Calculated properties

Compound, Space group, Method, Energy of formation [eV per atom], experiment
LiGaB2O5, P-1, r2SCAN, -2.39, -
nickel silicide (NiSi), #59, r²SCAN+rVV10, -0.43, NiSi (Pnma): formation enthalpy -20.6 kcal/mol (298 K)
RuB2, Pmmn, PBE, -0.29, -
NaCu2P, C2/m, PBEsol, -0.09, -
calcium carbide (CaC3), #166, r²SCAN+rVV10, -0.06, -
Ca3Al intermetallic, #194, r2SCAN, -0.10, -
Cs2TiVF6, C2/m, r²SCAN+U, -3.09, -
β-Li2O3Ti, #15, HSE06, -2.75, "formation enthalpy -1670 kJ/mol, or -2.885 eV/atom"